Simulation summary

| crystal | symmetry | theory | remark | theoretical bandgap [eV] |
|---|---|---|---|---|
| TbB₃O₆ | Ibam, no. 72 | r²SCAN | 4f levels left out | 5.64 |
| SrZrSb | P4/nmm | r²SCAN | - | 0.00 |
| CaAuGa | Pnma | r²SCAN | - | 0.00 |
| TlPb6NiSbSi6O21 | R-3 | HSE06 | - | 3.63 |